Simulation summary

ScNi₄In [F4̄3m] by r2SCAN+rVV10 => formation energy per atom -0.41 eV per atom
NaTl₄ScO₄ [I4̄] by r²SCAN => formation energy per atom -1.46 eV per atom
MgIn₂Te₃ [Immm] by r2SCAN+rVV10 => formation energy per atom -0.57 eV per atom
Sc₂NiCu [Fm3̄m] by PBE => formation energy per atom -0.39 eV per atom
PtGaO₂ [R3̄m] by r²SCAN => formation energy per atom -1.40 eV per atom
Mg₂PdSb [F4̄3m] by r²SCAN => formation energy per atom -0.23 eV per atom
NbO₂(OCN) [P2₁/m] by rev-vdW-DF2 => formation energy per atom -1.66 eV per atom
SrHgS₂ [C2/m] by HSE06 => formation energy per atom -1.28 eV per atom
LiLaI₂ [P6̄m2] by r2SCAN+rVV10 => formation energy per atom -1.30 eV per atom
BaCa₂Au₄ [Immm] by PBE => formation energy per atom -0.79 eV per atom
Ca₂ScS₃ [P3̄m1] by r²SCAN => formation energy per atom -2.31 eV per atom
AgO₂ [Pnnm] by r²SCAN => formation energy per atom 0.02 eV per atom